Q: What does AM05 give for a film, in (111) orientation, of FeNi3 (t ≈ 8 Å, outermost Ni atoms replaced with Pd) (remark: doubtful)?
A: The density of states within about 0.2 eV of the Fermi energy is 0.753 states/eV per atom and the spin polarization near the Fermi level is -51.57 %.

Task: estimate the DFT-LDA result for L1₁-ordered CuPt.
Answer: density of states within about 0.2 eV of the Fermi energy 0.429 states/eV per atom and mean magnitude of the group velocity on the Fermi surface 7.401 10⁵ m/s

Q: What does r2SCAN+rVV10 give for CN2VW2(010) surface in Amm2, no. 38 (4.3 Å thick film)?
A: The density of states within about 0.2 eV of the Fermi energy is 0.696 states/eV per atom.

Q: What does r2SCAN meta-GGA give for CoMo2S4 in C2/m, no. 12?
A: The density of states within about 0.2 eV of the Fermi energy is 0.389 states/eV per atom.

Q: What does DFT (PBEsol) give for a film, in (111) orientation, of Ac3La (t ≈ 9 Å, outermost Ac atoms replaced with Sc)?
A: The density of states within about 0.2 eV of the Fermi energy is 2.046 states/eV per atom.

Q: What does RPBE give for a film, in (101) orientation, of BaMn2P2 (t ≈ 7 Å, outermost P atoms replaced with Sb)?
A: The density of states within about 0.2 eV of the Fermi energy is 0.726 states/eV per atom, the spin polarization near the Fermi level is -25.16 % and the largest atomic spin magnetic moment is 2.951 μB.

Task: estimate the DFT (PBEsol) result for CaGe2Zn2(100) surface in P4/nmm, no. 129 (6.3 Å thick film).
Answer: density of states within about 0.2 eV of the Fermi energy 0.420 states/eV per atom

Q: What does DFT (PBE) give for rock-salt ScS in Fm-3m?
A: The density of states within about 0.2 eV of the Fermi energy is 0.515 states/eV per atom and the mean magnitude of the group velocity on the Fermi surface is 7.411 10⁵ m/s.